[MACE-MPA-0 (machine-learned potential)] orthorhombic Co3IrSi2 (space group Pmc21, orthorhombic): Hill-averaged shear modulus GH = 74.01 GPa, Hill Young's modulus EH = 201.1 GPa, isotropic Poisson ratio (VRH) = 0.358, aggregate compressional wave velocity VP = 5.758 km/s, transverse wave speed cT in a polycrystalline solid = 2.705 km/s, Debye characteristic temperature from elastic data = 400.1 K
[MACE-MPA-0 (machine-learned potential)] tetragonal Ni4CoFe2 (space group I4/mmm, tetragonal): Hill-averaged shear modulus GH = 70.87 GPa, Hill Young's modulus EH = 187.8 GPa, elastic constant C11 = 307.3 GPa, elastic constant C12 = 69.29 GPa, elastic constant C13 = 157.6 GPa, elastic constant C33 = 230.0 GPa
[SevenNet-l3i5 (machine-learned potential)] Ca3Pd4Sn2 (space group C2/m): Hill-averaged shear modulus GH = 21.16 GPa, Hill Young's modulus EH = 57.07 GPa, isotropic Poisson ratio (VRH) = 0.349, aggregate compressional wave velocity VP = 3.817 km/s, transverse wave speed cT in a polycrystalline solid = 1.839 km/s, Debye characteristic temperature from elastic data = 216.1 K
[PET-OMAD-S (machine-learned potential)] tetragonal Al2ScLu5N (space group I4mm, tetragonal): Hill-averaged shear modulus GH = 39.63 GPa, Hill Young's modulus EH = 100.6 GPa, maximum phonon frequency at Γ (simulation cell) = 433.2 cm⁻¹, energy of mixing ΔE_mix (reference states: Sc6Al2N and Lu6Al2N, both in space group Fm-3m) = 16.42 meV/atom, isotropic Poisson ratio (VRH) = 0.269, aggregate compressional wave velocity VP = 3.822 km/s